DFT results

CoMg4Zn4 (P-6) / DFT-r2SCAN / density of states within about 0.4 eV of the Fermi energy 0.456 states/eV per atom
purple plague (AuAl2) (Fm-3m), Hf substituting for Au, 1 in 16 / MACE-MPA-0 (machine-learned potential) / substitution energy E_sub 3.47 eV